DFT results

When wurtzite-structure GaN containing 8.33 at.% calcium and 8.33 at.% zirconium relative to total cations ((0001) film at -2% biaxial strain, one quasi-random Ga40Ca4Zr4N48 cell, single domain) is calculated with r2SCAN+rVV10, the clamped-ion piezoelectric coefficient e33 is -0.94 C m⁻², the ionic contribution to the piezoelectric coefficient e33 is 1.69 C m⁻² and the C33 at fixed internal atomic coordinates is 428 GPa.